DFT results

bare Cu(111), surface Cu atom (bonded to 9 Cu, and to Si of the adsorbate; level with the adsorbate-free surface's top heavy atom; Cu-Cu 2.49 to 2.54 Å, Cu-adsorbate Si 2.83 Å) beside intact adsorbed SiF2, coverage 1.14 per nm² / RPBE ΔSCF on r2SCAN+rVV10 geometries (remark: its lab check passed, but had no case like this) / E$_B$(Cu 2p3/2) (E$_F$ = 0, calibrated to one experimental line) 932.60 eV / binding energy offset of the copper 2p3/2 photoemission peak from the substrate's own peak -0.21 eV